Within r2SCAN+rVV10, the GaAs(110) surface carrying 11.8 adsorbed bromine atoms per nm², with no adsorbates beforehand (A = 1.35 nm² per surface cell) (remark: a rebuilt layer, which a real surface needn't reach; from a provisional projection) is found to have an average ICOHP of the Br-Ga bonds for added Br coordinated to 2 Ga of -4.07 eV and a mean ICOBI per Br–Ga bond, added Br with 2 Ga neighbours of 0.62.